| crystal | symmetry | system | theory | result |
|---|---|---|---|---|
| calcium iron niobium oxide Ca2FeNbO6 | #15 | - | r2SCAN | calculated band gap 0.7 eV |
| magnesium hafnium oxide MgHfO3 | #148 | - | HSE06 | calculated band gap 6.8 eV |
| Ba3Fe3O6(AsO4) | #198 | - | r²SCAN+U | net magnetic moment 0.0 μB/atom |
| ZrAu2AsP | #59 | - | r²SCAN+rVV10 | net magnetic moment 0.0 μB/atom |
| sodium cerium oxide Na2CeO3 | #15 | (13-3) slab | r2SCAN | surface energy 0.6 J/m2 |
| AgAsO3 | #148 | - | AFQMC on cohesion (against r²SCAN) | correction by AFQMC to the cohesive energy 0.04 eV per atom |
| scandium hafnium hydride Sc3HfH8 | #221 | - | r2SCAN | volume 9 Å³/atom |
| hafnium indium bismuth selenide HfInBiSe | #8 | - | r²SCAN+rVV10 | density 9.61 g/cm³; energy above competing phases 58 meV/atom; cohesive energy 4.30 eV/atom; states at Fermi level 0.25 per eV per atom |
| Ru-Al-Sn compound RuAl2Sn4 | #63 | - | r2SCAN | formation energy 0.0 eV/atom |
| copper aluminum antimonide Cu3Al20Sb21 | #1 | - | HSE06 | calculated band gap 1.2 eV |
| Hf2GeN4 | #91 | - | r2SCAN | density 9.48 g/cm³; energy above competing phases 196 meV/atom; cohesive energy 6.22 eV/atom |
| Ag2S2O5 | #5 | - | r²SCAN+rVV10 | net magnetic moment 0.0 μB/atom |
| titanium manganese oxide Ti3Mn3O | #227 | - | r2SCAN | bulk modulus 128 GPa |
| potassium tungsten oxide KW4O12 | #229 | - | r2SCAN | formation energy -2.3 eV/atom |
| ZrTa2O6 | P21/c | - | HSE06 | calculated least direct gap 1.29 eV; density 8.42 g/cm³; energy above competing phases 50 meV/atom |
| fluorite-type LaH2 | - | - | r2SCAN | energy to give off H2 2.21 eV per molecule; mass that the first step gives off as H2 1.43 % |
| titanium niobium arsenide TiNbAs2 | #11 | - | r2SCAN | shear modulus 70 GPa; Young's modulus 179 GPa |
| thallium magnesium osmium oxide TlMg2OsO6 | #163 | - | HSE06 | calculated band gap 2.2 eV |
| AgRuO(PO4) | #19 | - | HSE06+D3 | calculated least direct gap 2.37 eV; density 5.75 g/cm³ |
| titanium niobium oxide TiNb2O4 | #1 | - | r²SCAN+U | density 5.43 g/cm³; energy above competing phases 60 meV/atom |
| Tl2Ba2GeSe5 | #2 | - | r2SCAN | calculated least direct gap 1.75 eV |
| tin selenide Sn3Se5 | #12 | - | r²SCAN+rVV10 | formation energy -0.4 eV/atom |
| SiAs4O12 | #14 | - | r2SCAN | volume 10 Å³/atom |
| ordered Cd0.4Zn0.6O | #36 | - | r2SCAN | density 6.63 g/cm³; energy above competing phases 27 meV/atom; cohesive energy 3.53 eV/atom |
| magnesium tantalum oxide Mg3TaO5 | #51 | - | r2SCAN | calculated band gap 0.3 eV |
| calcium antimonide Ca5Sb3 | #193 | (11-22) slab | r²SCAN+rVV10 | surface energy 0.8 J/m2 |
| zirconium boride ZrB8 | #2 | - | r2SCAN | net magnetic moment 0.0 μB/atom |
| nickel gallium phosphide Ni3GaP3 | #38 | - | r²SCAN+rVV10 | net magnetic moment 0.0 μB/atom |
| Sc2TiMn3Si3 | Amm2 | (100) surface | r2SCAN | surface energy 1.9 J/m2 |
| zirconium chromium cobalt arsenide Zr4CrCo3As4 | #6 | (101) slab | PBEsol | surface energy 2.0 J/m2 |
| rubidium palladium chromium telluride Rb2PdCr2Te4 | #70 | - | HSE06 | calculated least direct gap 1.71 eV |
| SrMg4O5 | Pmmn | - | r2SCAN | volume 12 Å³/atom |